Calculated properties

LAK on r2SCAN geometries gives an O atom (bonded to 2 Ga and 1 Zn; 2.86 Å from the defect) at an O vacancy holding one H (charge +1; as H on metal; the missing O was bonded to 1 Ga and 2 Zn; nearest metals Ga at 1.7 Å, Zn at 1.8 Å, Zn at 2.4 Å, Zn at 3.3 Å and Zn at 3.4 Å) in low-density amorphous InGaZnO₄ (5.53 g/cm³) (remark: such values missed their lab check; a learned potential made the glass) a ¹⁷O quadrupole coupling C_Q (eQV_zz/h) of 5.10 MHz.